DFT results

| crystal | symmetry | case | functional | lattice constant a [Å] | lattice constant b [Å] | lattice constant c [Å] | mean distance from the doped site to its 6 nearest neighbours [Å] | change in volume per atom [%] |
|---|---|---|---|---|---|---|---|---|
| AgS4ScSn | Imma, orthorhombic | Al_Sn center, substituted fraction x = 1/4 | r2SCAN | 7.543 | 7.503 | 10.77 | 2.457 | -2.256 |